ordered LaPd2In0.5Al0.5 (P-3m1); r2SCAN; density of states within about 0.4 eV of the Fermi level: 0.517 states/eV per atom
LaZnAl(110) slab (C2/m), film thickness 7.9 Å; BLYP; work function: 2.41 eV
La2Pt3GaSi4 (C222), Lu substituting for La, 1 in 6; PET-OMAD-S (machine-learned potential); substitution energy: 0.88 eV
Ni3GeSi(11-20) slab (P-6m2), film thickness 7.6 Å; mBEEF; density of states within about 0.2 eV of the Fermi level: 0.508 states/eV per atom
MgVO3 (Cmcm); HSE06 (remark: doubtful); theoretical widest gap near the Fermi level: 4.030 eV
BaMgGa3(100) slab (I-4m2), film thickness 9.0 Å; PET-OMAD-S (machine-learned potential); surface energy: 0.69 J/m²
Rb4KI5 (Immm), neutral Rb vacancy (site 2 of 2), 30-atom cell; r²SCAN+rVV10; net spin moment of the cell: 0.911 μB; largest spin moment on one atom: 0.124 μB
ZrTa2Si2 (P4/mbm), Ti substituting for Zr, 1 in 6; r2SCAN; density of states within about 0.4 eV of the Fermi level: 0.295 states/eV per atom
Hg3ZrSe2Cl6 (P21/c); B3PW91; theoretical widest gap near the Fermi level: 3.969 eV; theoretical gap between filled and empty levels: 3.969 eV
Ag5InSn (C2/c), Hg substituting for In, 1 in 4; HSE06; substitution energy: 0.19 eV
Sc2ZrCo3 (P4/mmm); HSE06; volume: 16.6 Å³ per atom
Ba2Pt4InSn(10-10) slab (P-3m1), film thickness 4.0 Å; r²SCAN+SOC; work function: 2.46 eV